Simulation summary

Task: estimate the HSE06 result for Ge on Si's site next to Si on C's site in 4H-SiC in P63mc (remark: Ge_Si–Si_C(+1) can rearrange into a lower defect).
Answer: defect magnetic moment μ in the q = +1 state 1 Bohr magnetons

Task: estimate the HSE06 result for Be on Ga's site next to a vacancy of Ga in zinc-blende GaSb in F-43m.
Answer: complex binding energy (energy cost of separating the pair) for (Be_Ga-V_Ga)′′ formed from Be_Ga′ + V_Ga′ -0.26 eV and complex binding energy (energy cost of separating the pair) for (Be_Ga-V_Ga)′′′ formed from Be_Ga′ + V_Ga′′ -0.38 eV